Simulation summary

MgAg2Cu (100) [I-4m2, No. 119] (7.9 Å film) was studied in HSE (remark: doubtful: it includes the strain energy of another functional's geometry), where its surface energy equals 0.96 J/m².

CsZnInP2 [C2/m] was studied in r²SCAN, where its hole mass (harmonic mean over directions) equals 0.704 m_e.

Within HSE, ordered In0.2Ga0.8As0.6Sb0.4 (11-20) [R3m, No. 160] (8.4 Å film) is found to have a calculated smallest direct gap of 1.588 eV.

Within r²SCAN, a neutral missing La atom (V_{La}) (6-fold site) in La5GaAl2 [I4/mcm, No. 140] (32-atom cell, from the pure elements) is found to have a formation energy of 1.50 eV.

Within r²SCAN, ordered Ta1.5Nb1.5GaN [Cm, No. 8] is found to have a density of states within about 0.4 eV of the Fermi level of 0.413 states/eV per atom, a shear modulus (Hill average) of 104.3 GPa, a Young's modulus (Hill average) of 272.1 GPa, an energy of mixing from Ta3GaN and Nb3GaN in the Cmcm structure of -6.029 meV/atom, a Poisson's ratio (Hill average) of 0.304 and a longitudinal speed of sound in a polycrystal of 5.699 km/s.

Cu4Sn2Te5S [P1] was studied in SevenNet-0 (machine-learned potential), where its volume equals 27.9 Å³ per atom.

Within r²SCAN, tetragonal germanium phosphide (110) [I4mm, No. 107] (12.5 Å film) is found to have a surface energy of 0.60 J/m².

Within r²SCAN, Ca3Ag2Zn (101) [P4/mmm, No. 123] (13.8 Å film) is found to have a work function of 3.10 eV.